tetragonal CdSn4Se5 (space group I4/m), (100) facet, film thickness 14.0 Å | WC (remark: doubtful: the cells may differ in a second way, such as a distortion that only some of them made, so their differences needn't come from the stated change) | calculated smallest valence-to-conduction band gap at the same k-point: 0.688 eV
Si5C3 (space group P3m1), (11-20) surface, 4.8 Å film | hybrid DFT (HSE06) (remark: doubtful) | calculated smallest valence-to-conduction band gap at the same k-point: 0.324 eV
TiSiO4, slab cut parallel to the (010) plane, ~9 Å thick, indexed on the ordered crystal's axes, outermost O replaced by S | DFT (r2SCAN) | calculated smallest valence-to-conduction band gap at the same k-point: 1.017 eV
tetragonal AgHg2AlS4 (space group I-42m), (100) facet, film thickness 5.8 Å | hybrid DFT (HSE06) | calculated smallest valence-to-conduction band gap at the same k-point: 3.176 eV